Calculated properties

CuGa4AlTe8 (space group P-42m); r2SCAN+rVV10; electron density-of-states effective mass 0.35 m_0; effective conduction band density of states (300 K) 5.1e+18 per cm³; spacing of the two lowest CBs 0.00 eV; hole eff. mass 0.69 m_0; density of states effective mass of holes 4.1 m_0; effective density of states at the valence band edge at 300 K 2.1e+20 per cm³
CuMnSe2 (space group P-42m); DFT (r2SCAN); Mn magnetic moment 3.99 Bohr magnetons; Se magnetic moment -0.09 Bohr magnetons
ordered ScSb0.5As0.5 (space group P63/mmc); hybrid DFT (HSE06); calculated band gap in the presence of spin-orbit coupling 0.00 eV
CsBC3ClF9 (space group P213); r2SCAN with spin–orbit coupling; valence-band spin splitting 0.00 meV; conduction band spin-splitting energy 0.00 meV
RbSn2VBr8 (space group P-1); r2SCAN+U+rVV10; V magnetic moment 1.88 Bohr magnetons
RhPt7Bi2Sb2 (space group I4/mmm); DFT (r2SCAN); antimony electric field gradient (V_zz) -20.1 ×10²¹ V/m²; quadrupole asymmetry parameter for antimony 0.00; abs(C_Q) for Sb 264 MHz; frequency of the uppermost Sb NQR line 79.2 MHz
NiGeP (space group Pmn21); DFT (r2SCAN); single-crystal elastic constant C44 124 GPa; single-crystal elastic constant C55 55.8 GPa; single-crystal elastic constant C66 131 GPa
Hf6Co23 (space group Fm-3m); DFT (r2SCAN); density of states at the Fermi energy 0.69 per eV per atom
Ba3HoRu2O9 (space group P63/mmc); DFT (r2SCAN); mean Bader basin volume V_Bader of Ba 22.7 Å3; mean Bader basin volume V_Bader of Ho 12.3 Å3; mean Bader basin volume V_Bader of Ru 9.9 Å3; mean Bader basin volume V_Bader of O 13.1 Å3
C5H10ClNO (space group P212121); r2SCAN+rVV10; hole eff. mass (b direction) 14 m_0; effective hole mass parallel to a 32 m_0; effective hole mass along the crystallographic c axis 44 m_0
Pd5In (space group P-62m); DFT (r2SCAN); mean atomic volume 15.6 Å³ per atom
KIn5Br6 (space group C2/m); r2SCAN+rVV10; mean atomic volume 35.2 Å³ per atom